First-principles data

| Formula | Space group | Case | Functional | Remark | Result |
|---|---|---|---|---|---|
| orthorhombic Cu2GeSe3 | Imm2 | N substituting for Se (next to 2 Cu and 2 Ge), 1 in 15 | DFT (PBEsol) | doubtful: it relaxed to a cell whose proportions differ from the given one's by over 8% | density of states within about 0.4 eV of the Fermi level 0.271 states/eV per atom |
| PtSnGe | F-43m, #216 | (110) surface plane, 8.8-Å-thick slab | HISS | doubtful | work function 4.69 eV |
| NaSO4 | P-1 | (001) surface, 5.8 Å film | hybrid DFT (HSE06) | - | ionization energy 8.47 eV |
| CoAu8 | I4/mmm | - | PET-OMat-S (machine-learned potential) | not the ground state | elastic constant C44 30.12 GPa; Poisson's ratio (Hill average) 0.449; longitudinal speed of sound in a polycrystal 2.957 km/s; transverse speed of sound in a polycrystal 0.901 km/s; elastic Debye temperature 118.1 K |
| Mo3W2Nb2 | C2/m, #12 | (001) surface plane, 7.0-Å-thick slab | SG4 | doubtful: it includes the strain energy of another functional's geometry | surface energy 3.75 J/m2 |
| ScGe2Sb3Te8 | Cm, #8 | two-dimensional structure, 1L | SG4 | doubtful | work function 4.44 eV |
| Zn2AuBaGe | I4mm, #107 | cadmium at the gold position, substitution level 1/5 | DFT (LDA) | doubtful: it includes the strain energy of another functional's geometry | substitution energy 0.81 eV |
| Ni5Pt2Fe3 | P2/m, #10 | - | TASK | - | net moment 1.36 μB/atom |
| Sr2HFCl2 | P-4m2, #115 | sulfur at the chlorine position, substitution level 1/16 | DFT (r2SCAN) | doubtful: two programs disagree under PBEsol | largest spin moment on one atom 0.677 μB |
| CoIrLaO6 | P312, #149 | neutral oxygen vacancy, 27-atom supercell, referenced to the pure elements | hybrid DFT (HSE06) | doubtful: it includes the strain energy of another functional's geometry | defect formation energy 2.62 eV |
| Rh4Ni | I4/m | neutral Rh vacancy, 30-atom cell, Rh-rich | r2SCAN+rVV10 | doubtful: it includes the strain energy of another functional's geometry | defect formation energy 2.00 eV |
| monoclinic CaGe2O5 | - | carbon at the germanium position (6-fold site), substitution level 1/8 | HISS | - | computed widest gap near the Fermi level 5.132 eV; computed gap between filled and empty levels 5.132 eV |
| luzonite Cu3AsS4 | - | tin at the copper position (site 1 of 2), substitution level 1/12 | r2SCAN+rVV10 | - | density of states within about 0.4 eV of the Fermi level 0.370 states/eV per atom |
| Ir3Zr5 | P63/mcm, #193 | ruthenium at the iridium position, substitution level 1/12 | DFT (r2SCAN) | - | density of states within about 0.4 eV of the Fermi level 0.816 states/eV per atom |
| Hf3Ti2Se9Te | P3m1 | neutral Ti vacancy (next to 6 Se), 45-atom cell | r2SCAN+D3(BJ) | - | mean outward shift of the defect site's first shell of neighbours -0.173 Å; largest shift of a host atom 0.665 Å |
| SnPbMgSe3 | P3m1, #156 | neutral magnesium antisite on the tin site, 54-atom supercell | hybrid DFT (HSE06) | - | computed widest gap near the Fermi level 0.877 eV; computed gap between filled and empty levels 0.877 eV |